Calculated properties

Crystal	Symmetry	Theory	Remark	Result
Sc<sub>2</sub>SbTe	P-6m2	PET-MAD-S 1.6 (machine-learned potential)	-	Hill-averaged shear modulus G<sub>H</sub> 40.79 GPa; E<sub>VRH</sub> 101.7 GPa; C11 102.0 GPa; C12 36.55 GPa; C13 51.85 GPa; C33 123.4 GPa
BaB<sub>2</sub>SiO<sub>6</sub>	R-3	PET-MAD-S 1.6 (machine-learned potential)	-	Hill-averaged shear modulus G<sub>H</sub> 56.09 GPa; E<sub>VRH</sub> 146.7 GPa; C11 323.2 GPa; C12 73.01 GPa; C13 92.99 GPa; C33 116.9 GPa
B3N2P	I-4m2	DFT-PBEsol	-	Hill-averaged shear modulus G<sub>H</sub> 253.2 GPa; E<sub>VRH</sub> 581.1 GPa; C11 614.1 GPa; C12 51.86 GPa; C13 144.3 GPa
ZnHg5Se4Te2	P3m1	DFT-PBEsol	-	Hill-averaged shear modulus G<sub>H</sub> 14.08 GPa; E<sub>VRH</sub> 38.46 GPa; C11 64.98 GPa; C12 40.57 GPa; C13 34.25 GPa; C33 84.41 GPa
Cd<sub>2</sub>MgSeSTe	Cm	vdW-DF2	-	Hill-averaged shear modulus G<sub>H</sub> 14.17 GPa; E<sub>VRH</sub> 37.85 GPa; Poisson's ratio from the Hill-averaged bulk and shear moduli 0.335; longitudinal wave velocity of the polycrystalline aggregate 3.656 km/s; S-wave velocity of the polycrystalline material 1.820 km/s
SnInAu<sub>2</sub>Sb<sub>2</sub>	R3m	PET-OMat-S (machine-learned potential)	-	Hill-averaged shear modulus G<sub>H</sub> 3.79 GPa; E<sub>VRH</sub> 11.15 GPa; C11 71.20 GPa; C12 61.42 GPa; C13 63.58 GPa; C33 63.42 GPa
InCuHf<sub>2</sub>	P4/mmm	PET-OMat-S (machine-learned potential)	-	Hill-averaged shear modulus G<sub>H</sub> 38.65 GPa; E<sub>VRH</sub> 103.6 GPa; C11 140.8 GPa; C12 93.74 GPa; C13 89.59 GPa; C33 149.8 GPa
Sn<sub>2</sub>Ca	P-3m1	DFT-PBEsol	-	Hill-averaged shear modulus G<sub>H</sub> 18.65 GPa; E<sub>VRH</sub> 48.40 GPa; C11 80.07 GPa; C12 34.17 GPa; C13 26.71 GPa; C33 43.91 GPa
PtPbBaO<sub>3</sub>	C2/m	DFT-PBEsol	-	Hill-averaged shear modulus G<sub>H</sub> 34.11 GPa; E<sub>VRH</sub> 90.81 GPa; max. Γ phonon freq. (computed cell) 600.5 cm^-1; Poisson's ratio from the Hill-averaged bulk and shear moduli 0.331; longitudinal wave velocity of the polycrystalline aggregate 3.700 km/s; S-wave velocity of the polycrystalline material 1.858 km/s
Ac<sub>4</sub>SeS<sub>3</sub>Br<sub>4</sub>	I-42m	DFT-PBEsol	-	Hill-averaged shear modulus G<sub>H</sub> 16.64 GPa; E<sub>VRH</sub> 44.88 GPa; max. Γ phonon freq. (computed cell) 268.9 cm^-1; formation energy referenced to the P4/nmm phases of AcSBr and AcSeBr 3.959 meV atom⁻¹; Poisson's ratio from the Hill-averaged bulk and shear moduli 0.349; longitudinal wave velocity of the polycrystalline aggregate 3.396 km/s
SrLiP	P4/nmm	GAM	-	Hill-averaged shear modulus G<sub>H</sub> 29.14 GPa; E<sub>VRH</sub> 70.67 GPa; C11 86.06 GPa; C12 19.36 GPa; C13 26.24 GPa
Al<sub>2</sub>TiLa<sub>5</sub>C<sub>2</sub>	I4/mmm	PET-MAD-S 1.6 (machine-learned potential)	-	Hill-averaged shear modulus G<sub>H</sub> 38.75 GPa; E<sub>VRH</sub> 96.87 GPa; max. Γ phonon freq. (computed cell) 501.4 cm^-1; Poisson's ratio from the Hill-averaged bulk and shear moduli 0.250; longitudinal wave velocity of the polycrystalline aggregate 4.660 km/s; S-wave velocity of the polycrystalline material 2.691 km/s
Y<sub>4</sub>AsP<sub>2</sub>Te	Cmmm	MACE-MPA-0 (machine-learned potential)	-	Hill-averaged shear modulus G<sub>H</sub> 52.98 GPa; E<sub>VRH</sub> 129.8 GPa; Poisson's ratio from the Hill-averaged bulk and shear moduli 0.225; longitudinal wave velocity of the polycrystalline aggregate 5.379 km/s; S-wave velocity of the polycrystalline material 3.203 km/s; θ<sub>D</sub> from the mean sound velocity 361.4 K
Ca2RuGa3	R-3m	PET-OMat-S (machine-learned potential)	-	Hill-averaged shear modulus G<sub>H</sub> 38.52 GPa; E<sub>VRH</sub> 97.90 GPa; C11 111.3 GPa; C12 41.64 GPa; C13 49.84 GPa; C33 141.5 GPa
Cu<sub>2</sub>TeI<sub>5</sub>Br	P1	rVV10	-	Hill-averaged shear modulus G<sub>H</sub> 8.07 GPa; E<sub>VRH</sub> 21.23 GPa; max. Γ phonon freq. (computed cell) 187.8 cm^-1; formation energy referenced to the R-3 phases of Cu<sub>2</sub>TeBr<sub>6</sub> and Cu<sub>2</sub>TeI<sub>6</sub> 2.487 meV atom⁻¹; Poisson's ratio from the Hill-averaged bulk and shear moduli 0.315
Ti<sub>2</sub>NbHfC<sub>4</sub>	P2/m	PET-OMat-S (machine-learned potential)	-	Hill-averaged shear modulus G<sub>H</sub> 173.1 GPa; E<sub>VRH</sub> 422.3 GPa; Poisson's ratio from the Hill-averaged bulk and shear moduli 0.220; longitudinal wave velocity of the polycrystalline aggregate 7.876 km/s; S-wave velocity of the polycrystalline material 4.720 km/s; θ<sub>D</sub> from the mean sound velocity 697.1 K
Pb<sub>2</sub>Sb<sub>2</sub>O<sub>7</sub>	Imma	MACE-MPA-0 (machine-learned potential)	-	Hill-averaged shear modulus G<sub>H</sub> 68.68 GPa; E<sub>VRH</sub> 175.9 GPa; Poisson's ratio from the Hill-averaged bulk and shear moduli 0.281; longitudinal wave velocity of the polycrystalline aggregate 5.301 km/s; S-wave velocity of the polycrystalline material 2.926 km/s; θ<sub>D</sub> from the mean sound velocity 398.2 K
Cd<sub>2</sub>Au<sub>2</sub>Ba<sub>3</sub>As<sub>4</sub>	P-3m1	MACE-MPA-0 (machine-learned potential)	-	Hill-averaged shear modulus G<sub>H</sub> 28.06 GPa; E<sub>VRH</sub> 71.13 GPa; C11 101.6 GPa; C12 34.96 GPa; C13 30.50 GPa; C33 71.49 GPa
In3AlAs2Sb2	Cmm2	DFT-PBEsol	-	Hill-averaged shear modulus G<sub>H</sub> 24.05 GPa; E<sub>VRH</sub> 62.31 GPa; Poisson's ratio from the Hill-averaged bulk and shear moduli 0.295; empirical-model Hv 3.632 GPa; longitudinal wave velocity of the polycrystalline aggregate 3.947 km/s; S-wave velocity of the polycrystalline material 2.127 km/s
Li2MgHgN2	R3m	PET-OMat-S (machine-learned potential)	-	Hill-averaged shear modulus G<sub>H</sub> 48.40 GPa; E<sub>VRH</sub> 121.7 GPa; C11 143.1 GPa; C12 38.25 GPa; C13 68.27 GPa; C33 117.1 GPa
Au<sub>3</sub>Co	P4/mmm	EAM (force field)	not the ground state	Hill-averaged shear modulus G<sub>H</sub> 37.68 GPa; E<sub>VRH</sub> 105.5 GPa; C11 236.4 GPa; C12 132.8 GPa; C13 162.0 GPa; C33 190.4 GPa
Hf3ZnAl3Si2	P-62m	PET-OMat-S (machine-learned potential)	-	Hill-averaged shear modulus G<sub>H</sub> 57.21 GPa; E<sub>VRH</sub> 149.1 GPa; C11 193.1 GPa; C12 101.2 GPa; C13 87.19 GPa; C33 196.8 GPa
Mg3Ca	Fm-3m	DFT-r2SCAN	-	Hill-averaged shear modulus G<sub>H</sub> 19.14 GPa; E<sub>VRH</sub> 47.98 GPa; C11 44.06 GPa; C12 26.63 GPa; C44 32.18 GPa; Poisson's ratio from the Hill-averaged bulk and shear moduli 0.254
CaLa2Ir	R-3m	PET-OMat-S (machine-learned potential)	-	Hill-averaged shear modulus G<sub>H</sub> 10.46 GPa; E<sub>VRH</sub> 27.22 GPa; C11 51.60 GPa; C12 17.88 GPa; C13 13.20 GPa; C33 26.55 GPa
Al<sub>2</sub>SbBi	P-4m2	DFT-PBEsol	-	Hill-averaged shear modulus G<sub>H</sub> 25.76 GPa; E<sub>VRH</sub> 65.63 GPa; C11 87.83 GPa; C12 20.76 GPa; C13 36.52 GPa
AlIn<sub>2</sub>P<sub>2</sub>As	P3m1	PET-OMat-S (machine-learned potential)	-	Hill-averaged shear modulus G<sub>H</sub> 33.30 GPa; E<sub>VRH</sub> 84.60 GPa; C11 112.5 GPa; C12 39.66 GPa; C13 31.63 GPa; C33 121.6 GPa
Sn<sub>5</sub>Se<sub>4</sub>Te	R-3m	PET-MAD-S 1.6 (machine-learned potential)	-	Hill-averaged shear modulus G<sub>H</sub> 24.29 GPa; E<sub>VRH</sub> 62.08 GPa; C11 77.43 GPa; C12 25.90 GPa; C13 36.75 GPa; C33 66.11 GPa
Al<sub>2</sub>AsSbO<sub>8</sub>	Cmmm	MACE-MPA-0 (machine-learned potential)	-	Hill-averaged shear modulus G<sub>H</sub> 121.0 GPa; E<sub>VRH</sub> 301.0 GPa; Poisson's ratio from the Hill-averaged bulk and shear moduli 0.244; longitudinal wave velocity of the polycrystalline aggregate 8.226 km/s; S-wave velocity of the polycrystalline material 4.789 km/s; θ<sub>D</sub> from the mean sound velocity 735.9 K
Ru<sub>4</sub>NbY<sub>3</sub>	P4/mmm	DFT-PBEsol	-	Hill-averaged shear modulus G<sub>H</sub> 62.41 GPa; E<sub>VRH</sub> 164.4 GPa; C11 276.6 GPa; C12 90.98 GPa; C13 92.84 GPa; C33 243.1 GPa
Ti<sub>3</sub>N	R-3c	PET-MAD-S 1.6 (machine-learned potential)	-	Hill-averaged shear modulus G<sub>H</sub> 77.95 GPa; E<sub>VRH</sub> 202.4 GPa; C11 260.9 GPa; C12 125.0 GPa; C13 105.3 GPa; C33 312.7 GPa
HfSe<sub>2</sub>Br<sub>2</sub>	C2/m	rVV10	-	Hill-averaged shear modulus G<sub>H</sub> 14.49 GPa; E<sub>VRH</sub> 36.78 GPa; Poisson's ratio from the Hill-averaged bulk and shear moduli 0.269
CdHgSeTe	P3m1	PET-OMat-S (machine-learned potential)	-	Hill-averaged shear modulus G<sub>H</sub> 13.56 GPa; E<sub>VRH</sub> 36.29 GPa; C11 56.45 GPa; C12 30.95 GPa; C13 24.52 GPa; C33 63.73 GPa